First-principles data

solute Ag atom at the [11̄0] symmetric tilt CSL boundary Σ19(331) in FCC Cu, one solute atom per 1.11 nm²
functional: GGA-PBEsol
remark: the same calculation in r2SCAN missed its lab check
segregation energy from a substitutional site in bulk Cu (negative if bound) (most stable site): -0.31 eV